DFT results

C1 Si1 (#58); GLLB-SC; calculated minimum direct energy gap: 2.250 eV; vs observed: C1 Si1 (3C, F-43m): smallest direct gap 6.0 eV (298 K)
Cd1 O3 Sr2 (#71), same cell size and shape as Ca2CdO3; AM05; calculated minimum direct energy gap: 2.867 eV
In1 S2 Y1 (#166); optB88-vdW; elastic Debye temperature θ_D: 277.4 K
Hg1 O6 Pb2 Zn3 (#156); PBEsol; frequency of the lowest Γ-point optical mode (negative values denote imaginary frequencies): -31.90 1/cm
Na2CuAs (Cmcm), +2% uniaxial strain along [001], other dimensions held; HSE06; avg. NN distance r_NN: 2.676 angstrom; minimum distance from As to its nearest neighbors: 2.343 angstrom; longest As–neighbour distance in the first coordination sphere: 2.343 angstrom
Cu1 Hf2 Ni1 (#38), same cell size and shape as Hf2PtNi; r²SCAN; density of electronic states g(E) within roughly 0.2 eV on either side of the Fermi level: 0.934 states/eV per atom; mean magnitude of the group velocity on the Fermi surface: 2.433 10⁵ m/s; free-carrier plasma energy averaged over all directions: 3.072 eV; mean ρ_0 × λ over crystal directions: 14.44 10⁻¹⁶ Ω m²
Pb1 Pt1 S2 Se2 (#44); PBEsol; density of electronic states g(E) within roughly 0.4 eV on either side of the Fermi level: 0.214 states/eV per atom; G_VRH: 17.89 GPa; isotropic Young's modulus in the Voigt–Reuss–Hill (VRH) scheme: 45.17 GPa; VRH Poisson's ratio: 0.263; speed of sound (longitudinal, polycrystalline): 2.836 km s⁻¹; polycrystalline transverse sound velocity: 1.609 km s⁻¹
Y3Ru2Au (P4/mmm), +3% uniaxial strain along [100]; PBEsol; density of electronic states g(E) within roughly 0.2 eV on either side of the Fermi level: 0.553 states/eV per atom; uniaxial stress (tension positive): 3.414 GPa
MgCd (P4/mmm), on the lattice of PdCd; r²SCAN (remark: doubtful); mean magnitude of the group velocity on the Fermi surface: 12.67 10⁵ m/s
beta-GaSe (P63/mmc), at 1 GPa; r2SCAN+D3(BJ); volume change: -2.876 %
Cu4 In1 Mn1 (#216), under uniaxial strain of +3% in the [110] direction, other dimensions fixed; PBEsol; magnetic moment per atom: 0.67 μB per atom
Be1 Cd3 S4 (#215), +0.5% (001) biaxial strain; r²SCAN; crystal density: 4.435 g/cm^3; avg. NN distance r_NN: 2.301 angstrom; minimum distance from Cd to its nearest neighbors: 2.539 angstrom; longest Cd–neighbour distance in the first coordination sphere: 2.542 angstrom; out-of-plane strain ε_⊥ for the (001) orientation: -0.659 %
La1 Si2 Y1 (#38); PET-OMat-S (machine-learned potential); V/N: 23.8 Å3/atom
Al3 Sc4 (#191); r²SCAN; density of electronic states g(E) within roughly 0.2 eV on either side of the Fermi level: 1.080 states/eV per atom
Cs1 K1 Li2 S2 (#99); DD-RSH-CAM; calculated E_g: 4.42 eV
Cu2 Ni1 Ta1 (#123), same cell size and shape as TaNiAl2; rev-vdW-DF2; density of electronic states g(E) within roughly 0.2 eV on either side of the Fermi level: 0.791 states/eV per atom; mean magnitude of the group velocity on the Fermi surface: 3.397 10⁵ m/s